Simulation summary

According to r2SCAN on HSE06 geometries, Y at the Al position adjacent to C at the O position (Y_Al–C_O) in alpha-Al₂O₃ [R3̄c] (charge +1, spin 1/2, about C1 symmetry, nucleus: O with 3 Al at 1.83 to 2.12 Å and 1 Y at 2.22 Å, 2.57 Å from the atom with the most spin) (remark: a lower, rearranged state exists) has an electric quadrupole interaction constant eQV_zz/h of O-17 of 2.68 MHz and a Voronoi atomic spin population ρ of 0.046 electrons. At the r2SCAN on HSE06 geometries level, Tc at the Hf position in monoclinic HfO₂ [P2₁/c] (charge -2, spin 1/2, about C1 symmetry, nucleus: O with 3 Hf at 2.10 to 2.19 Å and 1 Tc at 2.33 Å, 2.33 Å from the atom with the most spin) shows an electric quadrupole interaction constant eQV_zz/h of O-17 of -1.00 MHz and a Voronoi atomic spin population ρ of 0.010 electrons. At the r2SCAN on HSE06 geometries level, Ga on Zr's site next to Ga on Zr's site in monoclinic ZrO2 [P21/c] (charge -1, spin 1/2, about C1 symmetry, nucleus: O with 1 Ga at 1.98 Å and 1 Zr at 2.20 Å, with the most spin) (remark: this charge is never the stable one) shows an electric quadrupole interaction constant eQV_zz/h of O-17 of -12.3 MHz and a Voronoi atomic spin population ρ of 0.748 electrons.